crystal  symmetry  system  observed  theory  remark  result
Zr3S2TeSe3  P1, No. 1  -  -  r²SCAN+D3(BJ)  -  harmonic average of the effective mass of holes over crystal directions 0.290 mₑ; ΔE_mix vs. R3 Zr3S2Se4 and R3 Zr3S2Te4 3.281 meV/atom
CdAt2  R-3m, No. 166  nanosheet, 4L  -  rVV10  -  harmonic average of the effective mass of holes over crystal directions 0.537 mₑ
Hf2S3Se  P-3m1  -  -  HSE06+D3  -  cell volume per atom 23.5 Å^3/atom
La2Au3Cu  Pmm2, No. 25  -  -  vdW-DF3-opt1  -  mean density of states in a window of roughly ±0.4 eV centred on E_F 0.685 states/eV per atom
ScZn2  P6/mmm  (11-20) surface, 8.6 Å film  -  r²SCAN+rVV10  -  mean density of states in a window of roughly ±0.2 eV centred on E_F 1.008 states/eV per atom
Fe7B3  P63mc  P substituting for B, 1 in 12  -  MACE-MPA-0 (machine-learned potential)  -  substitutional energy -0.01 eV
CsClF6  R-3m  (11-20) surface, 5.7 Å film  -  DFT-r2SCAN  -  E_vac − E_VBM 8.08 eV
Zr4Ru5Ga  P4/mmm, No. 123  neutral Vac_Ga defect, 40-atom supercell  -  SG4  -  mean density of states in a window of roughly ±0.4 eV centred on E_F 0.420 states/eV per atom
PtPd4Cu3  Pmma  neutral Pd vacancy (site 2 of 2), 32-atom cell, from the pure elements  -  DFT-HSE06  doubtful: it includes the strain energy of another functional's geometry  formation energy 1.49 eV
Rb2Li4SbBi  Pmm2  neutral Li-on-Sb antisite, 32-atom cell  -  DFT (LDA)  -  total spin moment per cell 0.000 μ_B; maximum local spin moment 0.000 μ_B
anatase titania  I41/amd, No. 141  (110)-oriented surface, 6.7 Å thick layer  TiO2 (anatase, I41/amd): electron affinity = 3.9 eV  DFT-r2SCAN  -  conduction band minimum below the vacuum level 4.22 eV
K2HfPoO6  Fm-3m  Ta substituting for Hf, 1 in 4  -  DFT-HSE06  doubtful: it includes the strain energy of another functional's geometry  substitutional energy 1.27 eV